First-principles data

AsTeS2 (#1)
functional: a fit to the RPA's screening (on r2SCAN's bands)
range-separation parameter: 1.12 Å⁻¹

Ag2ZnSiO4 (Pc)
functional: a fit to the RPA's screening (on r2SCAN's bands)
range-separation parameter: 1.41 Å⁻¹

LiMoS2 (#2)
functional: a fit to the RPA's screening (on r2SCAN's bands)
range-separation parameter: 1.36 Å⁻¹

ScVO4 (#13)
functional: a fit to the RPA's screening (on r2SCAN's bands)
range-separation parameter: 1.48 Å⁻¹

Mg2Ga2S5 (#164)
functional: a fit to the RPA's screening (on r2SCAN's bands)
range-separation parameter: 1.26 Å⁻¹

Ga2AlAsTe3 (#1)
functional: a fit to the RPA's screening (on r2SCAN's bands)
range-separation parameter: 1.16 Å⁻¹

LaSbO4 (#14)
functional: a fit to the RPA's screening (on r2SCAN's bands)
range-separation parameter: 1.41 Å⁻¹

La2Zn2O5 (#62)
functional: a fit to the RPA's screening (on r2SCAN's bands)
range-separation parameter: 1.41 Å⁻¹